According to DFT (PBEsol), Ba4C2N4Br2ICl (P1) (remark: doubtful) has a harmonic average of the effective mass of holes over crystal directions of 2.805 m₀.